Calculated properties

Calculations on Y on the Al site next to Ge on the Al site (Y<sub>Al</sub>–Ge<sub>Al</sub>) in alpha-aluminum(III) oxide (lowest-energy structure taken separately for each charge) with DD-r²SCAN (remark: not checked against measurements) yield a lowest principal value of the elastic dipole (positive if it expands the crystal) (charge -1, Fermi level at the valence band top) of 19.3 eV, a middle principal value of the elastic dipole (positive if it expands the crystal) (charge -1, Fermi level at the valence band top) of 53.0 eV and a highest principal value of the elastic dipole (positive if it expands the crystal) (charge -1, Fermi level at the valence band top) of 54.5 eV.